Computed values

Formula & Symmetry & Case & Theory & Remark & WF [eV] \\
\hline
Y$_{3}$RhPd$_{2}$InSn$_{2}$(010) surface & Amm2, #38 & 6.6-Å-thick slab & SOGGA & - & 3.42 \\
RhAl$_{3}$(0001) surface & P6$_{3}$/mmc, #194 & 7.7-Å-thick slab & PBEsol & - & 3.75 \\
TiNbMnRu(110) surface & F-43m, #216 & 8.6-Å-thick slab & r²SCAN+rVV10 & doubtful: a missing or small moment may come from starting with too little spin, or none & 4.63 \\
NiAgCu$_{2}$(100) surface & I4/mmm, #139 & 7.5-Å-thick slab & WC & - & 4.54 \\
SrMg$_{2}$InSn(100) surface & I4mm, #107 & 7.0-Å-thick slab & r²SCAN+SOC & - & 3.55 \\
ScAu$_{8}$Ga$_{2}$(100) surface & P-1, #2 & 9.9-Å-thick slab & PBEsol & - & 4.86 \\
AuAg$_{4}$(110) surface & I4/mmm, #139 & 8.1-Å-thick slab & r²SCAN+SOC & - & 4.26 \\
YNiAl4Ge2 & R-3m & (11-20) surface, 10.2 Å film & PBEsol & - & 4.17 \\
HfAl & - & (110)-cut slab, approximately 12 Å thick & r²SCAN+rVV10 & - & 3.29 \\
Ag$_{5}$Al(010) surface & Cmmm, #65 & 18.1-Å-thick slab & LDA & - & 4.65 \\
Ru$_{2}$Si(001) surface & C2/m, #12 & 16.2-Å-thick slab & PBEsol & - & 4.75 \\
BaSr$_{2}$Zn(110) surface & P4mm, #99 & 8.5-Å-thick slab & r²SCAN+SOC & - & 2.55 \\
In2Al & C2/c & (001) surface, 11.1 Å film & r²SCAN+D3(BJ)-ATM+SOC & - & 4.02 \\
Co4Ni & Immm & (001) surface, 18.3 Å film & PBEsol & - & 4.46 \\
NbIr4Al5 & P4/mmm & (101) surface, 8.7 Å film & rev-vdW-DF2 & - & 4.48 \\
Li$_{2}$CuSn$_{2}$ & - & (001)-cut slab, roughly 10 Å in thickness, outermost Li sites occupied by In & LDA & - & 4.53 \\